r2SCAN+rVV10 run on In₂Sc₃Se₆ (space group C2/m, monoclinic) finished: elastic modulus c44 = 27.8 GPa, elastic modulus c55 = 27.9 GPa, elastic modulus c66 = 33.4 GPa, elastic modulus c15 = -9.5 GPa, elastic modulus c25 = 8.9 GPa, elastic modulus c35 = -0.2 GPa
r2SCAN+rVV10 run on C₂₄H₄₀O₂ (space group P1̄, triclinic) finished: elastic modulus c44 = 8.9 GPa, elastic modulus c55 = 5.2 GPa, elastic modulus c66 = 6.2 GPa, elastic modulus c14 = 0.1 GPa, elastic modulus c15 = -0.1 GPa, elastic modulus c16 = 0.1 GPa
r2SCAN+U run on FeZn₂SbO₆ (space group R3, rhombohedral) finished: elastic modulus c15 = 3.0 GPa
r2SCAN run on Ag₂PSe₄ (space group Cmcm, orthorhombic) finished: elastic modulus c44 = 9.0 GPa, elastic modulus c55 = 6.5 GPa, elastic modulus c66 = 9.4 GPa
r2SCAN+rVV10 run on C14H13NO4 (space group Pc) finished: elastic modulus c11 = 21.8 GPa, elastic modulus c12 = 17.3 GPa, elastic modulus c13 = 9.7 GPa, elastic modulus c22 = 26.2 GPa, elastic modulus c23 = 10.7 GPa, elastic modulus c33 = 13.8 GPa
r2SCAN+rVV10 run on Al₂LaSr₂Sb₄ (space group C2/m, monoclinic) finished: elastic modulus c44 = 12.1 GPa, elastic modulus c55 = 18.2 GPa, elastic modulus c66 = 20.2 GPa, elastic modulus c15 = 3.7 GPa, elastic modulus c25 = 0.4 GPa, elastic modulus c35 = -2.4 GPa
r2SCAN run on TiZr₂MnS₆ (space group R3, rhombohedral) finished: elastic modulus c15 = 3.2 GPa
r2SCAN run on Li2ZnGe (space group F-43m) finished: elastic modulus c11 = 95.0 GPa, elastic modulus c12 = 36.7 GPa, elastic modulus c44 = 69.1 GPa
r2SCAN+rVV10 run on La5Sn2Te2 (space group Cmce) finished: elastic modulus c44 = 27.0 GPa, elastic modulus c55 = 26.8 GPa, elastic modulus c66 = 11.6 GPa
r2SCAN run on Al₃Ni₃Zr₂Sc (space group Amm2, orthorhombic) finished: elastic modulus c44 = 73.6 GPa, elastic modulus c55 = 95.9 GPa, elastic modulus c66 = 98.6 GPa
r2SCAN+rVV10 run on C₇H₆CuIN₄ (space group C2, monoclinic) finished: elastic modulus c11 = 22.1 GPa, elastic modulus c12 = 14.7 GPa, elastic modulus c13 = 15.0 GPa, elastic modulus c22 = 20.8 GPa, elastic modulus c23 = 14.4 GPa, elastic modulus c33 = 31.5 GPa
r2SCAN run on ZnAg₂SiO₄ (space group Pc, monoclinic) finished: elastic modulus c44 = 15.6 GPa, elastic modulus c55 = 21.3 GPa, elastic modulus c66 = 15.1 GPa, elastic modulus c15 = 6.1 GPa, elastic modulus c25 = 0.6 GPa, elastic modulus c35 = 7.8 GPa
r2SCAN+rVV10 run on NbRbCs₂Te₄ (space group I4̄2m, tetragonal) (remark: elastically unstable) finished: elastic modulus c11 = 29.0 GPa, elastic modulus c12 = 4.8 GPa, elastic modulus c13 = 4.9 GPa, elastic modulus c33 = 27.9 GPa, elastic modulus c44 = -2.8 GPa, elastic modulus c66 = -2.1 GPa
r2SCAN run on L10 NiPt (space group P4/mmm) finished: elastic modulus c11 = 373 GPa, elastic modulus c12 = 156 GPa, elastic modulus c13 = 189 GPa, elastic modulus c33 = 296 GPa, elastic modulus c44 = 137 GPa, elastic modulus c66 = 82.1 GPa
r2SCAN+rVV10 run on Bi₂La₄PN₂ (space group C2/m, monoclinic) finished: elastic modulus c11 = 63.3 GPa, elastic modulus c12 = 23.4 GPa, elastic modulus c13 = 15.8 GPa, elastic modulus c22 = 78.2 GPa, elastic modulus c23 = 46.1 GPa, elastic modulus c33 = 62.1 GPa
r2SCAN run on Ti3Rh4Zn (space group P4/mmm) (remark: elastically unstable) finished: elastic modulus c11 = 302 GPa, elastic modulus c12 = 132 GPa, elastic modulus c13 = 175 GPa, elastic modulus c33 = 265 GPa, elastic modulus c44 = 80.5 GPa, elastic modulus c66 = -37.8 GPa
r2SCAN run on Ir₂CeB₂C (space group I4/mmm, tetragonal) finished: elastic modulus c11 = 352 GPa, elastic modulus c12 = 185 GPa, elastic modulus c13 = 179 GPa, elastic modulus c33 = 353 GPa, elastic modulus c44 = 49.6 GPa, elastic modulus c66 = 166 GPa
r2SCAN run on In₆LaBa (space group Pmm2, orthorhombic) finished: elastic modulus c44 = 23.8 GPa, elastic modulus c55 = 17.3 GPa, elastic modulus c66 = 21.2 GPa
r2SCAN run on In₂Mg₂Ca₂Sr (space group R3̄m, rhombohedral) finished: elastic modulus c11 = 75.2 GPa, elastic modulus c12 = 16.6 GPa, elastic modulus c13 = 12.3 GPa, elastic modulus c33 = 40.7 GPa, elastic modulus c44 = 23.0 GPa, elastic modulus c14 = -3.0 GPa
r2SCAN run on AuPt₄Y (space group F4̄3m, cubic) finished: elastic modulus c11 = 275 GPa, elastic modulus c12 = 152 GPa, elastic modulus c44 = 90.5 GPa
r2SCAN run on Co₄MnGe₆ (space group I4̄2m, tetragonal) finished: elastic modulus c11 = 264 GPa, elastic modulus c12 = 78.5 GPa, elastic modulus c13 = 90.3 GPa, elastic modulus c33 = 267 GPa, elastic modulus c44 = 85.0 GPa, elastic modulus c66 = 36.4 GPa
r2SCAN run on ordered Hf₀.₅Zr₀.₅Ag (space group P4mm, tetragonal) finished: elastic modulus c11 = 166 GPa, elastic modulus c12 = 97.2 GPa, elastic modulus c13 = 102 GPa, elastic modulus c33 = 158 GPa, elastic modulus c44 = 75.1 GPa, elastic modulus c66 = 75.3 GPa
r2SCAN run on Ti4AgSi4 (space group C2/m) finished: elastic modulus c11 = 285 GPa, elastic modulus c12 = 98.8 GPa, elastic modulus c13 = 70.6 GPa, elastic modulus c22 = 224 GPa, elastic modulus c23 = 111 GPa, elastic modulus c33 = 257 GPa
r2SCAN run on Sc4RhCu2Ag (space group R-3m) finished: elastic modulus c11 = 158 GPa, elastic modulus c12 = 81.0 GPa, elastic modulus c13 = 74.8 GPa, elastic modulus c33 = 164 GPa, elastic modulus c44 = 33.4 GPa, elastic modulus c14 = -5.2 GPa